Calculated properties

[r2SCAN meta-GGA] Rh3BaBAs [No. 63]: interband part of Im ε(ω) at a photon energy of 3 eV = 13, interband part of Im ε(ω) at a photon energy of 5 eV = 6.2
[r2SCAN meta-GGA] Ca2Ni3SnGe [Pmma]: interband part of Im ε(ω) at a photon energy of 3 eV = 6.0, interband part of Im ε(ω) at a photon energy of 5 eV = 5.8
[r2SCAN+rVV10] PuSb [Fm-3m]: interband part of Im ε(ω) at a photon energy of 3 eV = 9.0, interband part of Im ε(ω) at a photon energy of 5 eV = 10
[r2SCAN meta-GGA] AuCoSc4 [No. 15]: interband part of Im ε(ω) at a photon energy of 0.5 eV = 60, interband part of Im ε(ω) at a photon energy of 0.75 eV = 39, interband part of Im ε(ω) at a photon energy of 1 eV = 31, interband part of Im ε(ω) at a photon energy of 1.25 eV = 24, interband part of Im ε(ω) at a photon energy of 1.5 eV = 20, interband part of Im ε(ω) at a photon energy of 2 eV = 17
[r2SCAN meta-GGA] Al2MnSc6 [No. 189]: interband part of Im ε(ω) at a photon energy of 0.5 eV = 44, interband part of Im ε(ω) at a photon energy of 0.75 eV = 39, interband part of Im ε(ω) at a photon energy of 1 eV = 35, interband part of Im ε(ω) at a photon energy of 1.25 eV = 26, interband part of Im ε(ω) at a photon energy of 1.5 eV = 21, interband part of Im ε(ω) at a photon energy of 2 eV = 13
[r2SCAN+rVV10] LaSr4Se5 [No. 139]: interband part of Im ε(ω) at a photon energy of 0.5 eV = 0.16, interband part of Im ε(ω) at a photon energy of 0.75 eV = 11, interband part of Im ε(ω) at a photon energy of 1 eV = 2.2, interband part of Im ε(ω) at a photon energy of 1.25 eV = 0.91, interband part of Im ε(ω) at a photon energy of 1.5 eV = 1.8, interband part of Im ε(ω) at a photon energy of 2 eV = 0.46
[r2SCAN meta-GGA] ZnAu5Y6 [No. 65]: interband part of Im ε(ω) at a photon energy of 0.5 eV = 78, interband part of Im ε(ω) at a photon energy of 0.75 eV = 53, interband part of Im ε(ω) at a photon energy of 1 eV = 30, interband part of Im ε(ω) at a photon energy of 1.25 eV = 14, interband part of Im ε(ω) at a photon energy of 1.5 eV = 9.1, interband part of Im ε(ω) at a photon energy of 2 eV = 8.0
[r2SCAN meta-GGA] La3RuPt2 [P4/mmm]: interband part of Im ε(ω) at a photon energy of 3 eV = 14, interband part of Im ε(ω) at a photon energy of 5 eV = 9.8